DFT results

| crystal | case | method | remark | k_stretch(Li–C) for the 2 nearest C neighbouring Li or its starting site [eV/Å²] | Li–C bond-stretching force constant (3rd closest C atom among the neighbours of Li and of its original site) [eV/Å²] | k_stretch(Li–Si) for the 2 nearest Si neighbouring Li or its starting site [eV/Å²] | Li–Si bond-stretching force constant (3rd closest Si atom among the neighbours of Li and of its original site) [eV/Å²] | Li–Si bond-stretching force constant (4th to 5th closest Si atoms among the neighbours of Li and of its original site) [eV/Å²] | radial force constant for the 6th shortest Li–Si contact (counting Si atoms neighbouring Li or its unrelaxed site) [eV/Å²] |
|---|---|---|---|---|---|---|---|---|---|
| 3C-silicon carbide | Li replacing C, charge state +1, 2 unpaired electrons, off-site Li resembling a vacancy-interstitial pair | DFT (r2SCAN) | rough, as a distortion around the defect is nearly unstable | 3.7 | 3.4 | 5.1 | 4.8 | 3.4 | 3.3 |